crystal; system; theory; remark; intrinsic Ec from the steepest slope of the path (forward) [MV/cm]; ideal coercive field from the steepest point of the switching energy profile, backward [MV/cm]
polar orthorhombic HfO2 (space group Pca2_1) with 3.12% of the cations replaced by Mg and 3.12% by Mo; fully relaxed, one Hf30MgMoO64 SQS, uniform shift-across (SA) switching path through Pbcm, O passing through the cation planes; r2SCAN+rVV10; "this method missed its lab check; real films switch at far lower fields"; 17.8; 17.8
polar Pca2₁ phase of ZrO2 with 6.25 cat.% Ga and compensating vacancies on 1.56% of O sites; ε = -1% (biaxial), (111) film, Zr30Ga2O63 SQS supercell, uniform P reversal, oxygen moving across the cation planes via a Pbcm structure; r2SCAN+rVV10; "this method missed its lab check; the polar phase is strongly distorted; real films switch at far lower fields"; 14.2; 12.5
hexagonal wurtzite Zn0.67Mg0.33O having Na on 8.33% of its cation sites and compensating vacancies on 4.17% of its O sites; zero stress, one Zn28Mg16Na4O46 SQS supercell, coherent switching path through the planar layered-hexagonal structure; r2SCAN+rVV10; "this method missed its lab check; real films switch at far lower fields"; 10.1; 9.9
polar orthorhombic HfO2 (space group Pca2_1) with 3.12% of the cations replaced by Ca and 6.25% by Ta; stress-free, one Hf29Ta2CaO64 SQS, homogeneous ferroelectric reversal along the tetragonal-mediated path; GGA-PBEsol; "the same calculation in r2SCAN+rVV10 missed its lab check; real films switch at far lower fields"; 17.1; 17.3
anion-doped polar o-Hf0.5Zr0.5O2 with 3.12% of the anion sites occupied by N and 1.56% of the O sites vacant as charge compensation; film orientation (111), biaxial strain 0%, one Hf16Zr16O61N2 SQS, switching path: uniform, via tetragonal; GGA-PBEsol; "the same calculation in r2SCAN+rVV10 missed its lab check; real films switch at far lower fields"; 12.5; 9.3
(Zn, Si)-codoped w-AlN with Zn on 16.7% and Si on 16.7% of cation sites; uniform switching path through layered-hexagonal, (0001) film, ε_biax = -3%, one quasirandom Al32Zn8Si8N48 cell; r2SCAN+rVV10; "this method missed its lab check; real films switch at far lower fields"; 61.3; 63.4
polar orthorhombic Hf0.5Zr0.5O2 (space group Pca2_1) with 3.12% of the cations replaced by Ge and 3.12% by Ce; stress-free, one Hf15Zr15GeCeO64 SQS, homogeneous ferroelectric reversal along the tetragonal-mediated path; GGA-PBEsol; "the same calculation in r2SCAN+rVV10 missed its lab check; real films switch at far lower fields"; 11.5; 9.6
polar orthorhombic (Pca21) ZrO2 with Al on 12.5% of the cation sites and compensating vacancies on 3.12% of the O sites, with the dopants clustered on neighbouring sites; stress-free, Zr28Al4O62 cell, uniform polarization reversal with oxygen crossing the cation planes, through Pbcm; r²SCAN; "the same calculation in r2SCAN+rVV10 missed its lab check; real films switch at far lower fields"; 15.2; 13.2